Calculated properties

With DFT (PBEsol), we obtain for ordered AlP0.5As0.5 [No. 160] (under -1.2% of biaxial strain in the (0001) plane ({111} on the underlying cubic axes)) a lattice parameter along the a axis of 3.894 Å and a lattice parameter c of 19.43 Å. With DFT (PBE), we obtain for Ga3P2Sb [No. 156] a lattice parameter along the a axis of 4.047 Å and a lattice parameter c of 20.08 Å. Calculations on ordered PbS0.5Se0.5 [No. 166] with DFT (PBE) yield a lattice parameter along the a axis of 4.322 Å and a lattice parameter c of 21.18 Å. With DFT (PBE), we obtain for Cd on the Al site in ordered Sc0.5Al0.5N [No. 12] (under +1% of biaxial strain in the (11-20) plane ({110} on the underlying cubic axes), 11.1% Cd) a lattice parameter along the a axis of 5.349 Å, a b lattice parameter of 3.094 Å, a lattice parameter c of 5.300 Å, an average nearest-neighbor distance at the 6-coordinate dopant site of 2.280 Å and a volumetric strain based on volume per atom of 1.655 %. Calculations on hexagonal La2O3 [No. 164] with DFT (PBE) yield a lattice parameter along the a axis of 3.943 Å and a lattice parameter c of 6.191 Å. In experiments on it, a = 3.937, c = 6.13 Å (hexagonal). Calculations on ordered Sc0.75Al0.25N [No. 12] with DFT (PBEsol) yield a lattice parameter along the a axis of 10.23 Å, a b lattice parameter of 3.092 Å, a lattice parameter c of 5.372 Å, a density of 4.317 g/cm³, a mean nearest-neighbour (NN) spacing of 2.156 Å and an angle β between the conventional lattice vectors a and c of 99.57 degrees. With DFT (PBEsol), we obtain for LiF [Fm-3m] a lattice parameter along the a axis of 4.003 Å. Experiment gives it a = 4.028 Å (NaCl type). With DFT (PBE), we obtain for As on the C site in wurtzite SiC (under +1.5% of biaxial strain in the (0001) plane, 1 in 18) a lattice parameter along the a axis of 3.136 Å, a lattice parameter c of 5.156 Å, an average nearest-neighbor distance at the 4-coordinate dopant site of 2.242 Å and a volumetric strain based on volume per atom of 1.691 %. Calculations on Sb substituting for Sn in CaSnF6 [R-3] (1 in 4) with DFT (PBE) yield a lattice parameter along the a axis of 5.911 Å, a lattice parameter c of 14.86 Å, an average nearest-neighbor distance at the 6-coordinate dopant site of 2.052 Å and a volumetric strain based on volume per atom of 0.944 %. With DFT (PBEsol), we obtain for RuIn8P6As3 [No. 8] (middle pair) a lattice parameter along the a axis of 15.41 Å, a b lattice parameter of 12.45 Å, a lattice parameter c of 9.898 Å and a d_min(Ru–Ru) of 5.912 Å. With DFT (PBE), we obtain for NiCoSi2 [No. 4] a lattice parameter along the a axis of 4.460 Å, a b lattice parameter of 4.467 Å, a lattice parameter c of 4.469 Å, a density of 6.483 g/cm³, a mean nearest-neighbour (NN) spacing of 2.339 Å and an angle β between the conventional lattice vectors a and c of 90.29 degrees. With DFT (PBE), we obtain for Hg on the Al site (site 1 of 2) in AlGa2Sb3 [No. 156] (1 in 6) a lattice parameter along the a axis of 4.385 Å, a lattice parameter c of 21.81 Å, an average nearest-neighbor distance at the 4-coordinate dopant site of 2.803 Å and a volumetric strain based on volume per atom of 0.711 %.